DFT results

Compound, System, Functional, Remark, "Adsorption energy of the intact molecule, negative when bound [eV]"
"Cu native-oxide surrogate, Cu₂O(100) with 5.6 bridging OH per square nanometer", "tricarbonyl(trimethylenemethane)ruthenium adsorbed on a full inhibitor layer of butanethiol (bound by BuSH + OH* → C4H9S* + H2O; 5.6 per nm²), 1.43 nm² of surface per supercell", HSE06-D3(BJ)//r2SCAN+rVV10, not checked against measurements, -0.37
bare Cu(111), "butylphosphonic acid adsorbed, 1.48 nm² cell", r2SCAN+rVV10, -, -1.35
OH-terminated amorphous TiO₂ (4.1 OH nm⁻²), "bis(ethylcyclopentadienyl)ruthenium adsorbed on a full inhibitor layer of (dimethylamino)trimethylsilane (bound by SiMe3(NMe2) + H* → SiC3H9* + C2H7N; 3.4 per nm²), less one molecule per cell,, 1.46 nm² of surface per supercell", rev-vdW-DF2//r2SCAN+rVV10, not checked against measurements; one patch of a glass that a learned potential made, -0.89
OH-terminated amorphous SiO₂ (4.1 OH nm⁻²), "CF3COOH adsorbed, 1.45 nm² of surface per supercell", optB88-vdW//r2SCAN+rVV10, not checked against measurements; one patch of a glass that a learned potential made; the slab has a lower form, -1.11
"W(110), with half a layer of O in threefold hollows (2×1)", "H2 adsorbed, 1.13 nm² cell", optB88-vdW//r2SCAN+rVV10, not checked against measurements, -0.07
clean ruthenium (0001) surface, "trimethylaluminium adsorbed, 1.01 nm² of surface per supercell", optB88-vdW//r2SCAN+rVV10, not checked against measurements, -1.68
clean TiN(100), "bis(cyclopentadienyl)ruthenium adsorbed on a full inhibitor layer of pyridine (bound by pyridine → C5H4N* + ½ H2; 4.5 per nm²), less one molecule per cell,, 1.78 nm² of surface per supercell", optB88-vdW//r2SCAN+rVV10, not checked against measurements, -0.72
"hydroxylated monoclinic ZrO2(-111), with 4.5 bridging OH per nm²", "tricarbonyl(trimethylenemethane)ruthenium adsorbed on a full inhibitor layer of trimethoxy(propyl)silane (bound by Si(nPr)(OMe)3 + H* → SiC5H13O2* + CH4O; 2.3 per nm²), less one molecule per cell,, 1.33 nm² cell", r2SCAN+rVV10, not checked against measurements, -1.11
OH-terminated amorphous HfO₂ (6.7 OH nm⁻²), "CF3C2H4SH adsorbed, 1.19 nm² of surface per supercell", r2SCAN+rVV10, not checked against measurements; one patch of a glass that a learned potential made, -1.18
OH-terminated a-MoO₃ (4.1 OH/nm²) as a model for molybdenum native oxide, "HfCl4 adsorbed on a full inhibitor layer of (dimethylamino)trimethylsilane (bound by SiMe3(NMe2) + H* → SiC3H9* + C2H7N; 2.7 per nm²), less one molecule per cell,, 1.46 nm² of surface per supercell", optB88-vdW//r2SCAN+rVV10, not checked against measurements; one patch of a glass that a learned potential made, -1.28
OH-terminated amorphous Al₂O₃ (7.2 OH nm⁻²), "WCl5 adsorbed on a full inhibitor layer of acetylacetone (enol) (bound by Hacac + OH* → C5H7O2* + H2O; 3.6 per nm²), less one molecule per cell,, 1.11 nm² of surface per supercell", HSE06-D3(BJ)//r2SCAN+rVV10, not checked against measurements; one patch of a glass that a learned potential made; the slab has a lower form, -1.32
"a-Si₃N₄ (4.3 NH₂/nm², 4.3 NH/nm²) after the reaction N-H* + WCl₅ → N-WCl₄* + HCl", "H2 adsorbed, 1.16 nm² of surface per supercell", rev-vdW-DF2//r2SCAN+rVV10, not checked against measurements; one patch of a glass that a learned potential made; the slab has a lower form, -0.04
amorphous Ta2O5 with 4.7 OH per nm², "tricarbonyl(trimethylenemethane)ruthenium adsorbed on a full inhibitor layer of trimethoxy(propyl)silane (bound by Si(nPr)(OMe)3 + H* → SiC5H13O2* + CH4O; 1.6 per nm²), 1.27 nm² cell", optB88-vdW//r2SCAN+rVV10, not checked against measurements; one patch of a glass that a learned potential made; the slab has a lower form, -0.89
clean molybdenum (110) surface, "MoO2Cl2 adsorbed on a full inhibitor layer of chlorotrimethylsilane (bound by SiMe3Cl → SiC3H9* + Cl*; 2.0 per nm²), 1.54 nm² of surface per supercell", optB88-vdW//r2SCAN+rVV10, "not checked against measurements; the inhibitors move aside, over an unknown barrier", -3.64
"NH₂/OH/NH-terminated amorphous Si₂N₂O (1.7, 3.4 and 3.4 groups/nm², respectively)", "Si2H6 adsorbed, 1.18 nm² of surface per supercell", rev-vdW-DF2//r2SCAN+rVV10, not checked against measurements; one patch of a glass that a learned potential made; the slab has a lower form, -0.42
OH-terminated amorphous InGaZnO₄ (6.9 OH nm⁻²), "HfCl4 adsorbed on a full inhibitor layer of aniline (bound by aniline + OH* → C6H6N* + H2O; 4.3 per nm²), less one molecule per cell,, 1.16 nm² of surface per supercell", optB88-vdW//r2SCAN+rVV10, not checked against measurements; includes a rearrangement of the surface; one patch of a glass that a learned potential made; the slab has a lower form, -1.32